Simulation summary

crystal  case  functional  remark  O 1s core-level shift (CLS) from the BE averaged over sites in orthorhombic Hf0.5Zr0.5O2 between 3 and 5.5 Å from the metal [eV]
orthorhombic Hf0.5Zr0.5O2 MIM structure with W(001) electrodes  O atom (bonded to 2 Hf at 2.03 to 2.29 Å and 1 Zr at 2.07 Å; 4.4 Å into the orthorhombic Hf0.5Zr0.5O2 from the electrode's outer plane that the polarization points away from) in a stack  r²SCAN ΔSCF  atoms' shifts narrowly missed their lab check; one small model of the interface; the shift's zero is unsure by a few tenths of an eV  -0.30